{"formula": "ordered Ba0.375Ca0.625Te", "sg": "R-3m", "xc": "r²SCAN+rVV10", "atomic volume [Å3/atom]": 36.1}
{"formula": "Sr2SiO4", "sg": "Pnma", "xc": "r²SCAN", "atomic volume [Å3/atom]": 16.0}
{"formula": "La2MgHfO6", "sg": "R-3", "xc": "r²SCAN+U", "atomic volume [Å3/atom]": 13.1}
{"formula": "TlYMgS3", "sg": "Cmcm", "xc": "r²SCAN+rVV10", "atomic volume [Å3/atom]": 25.0}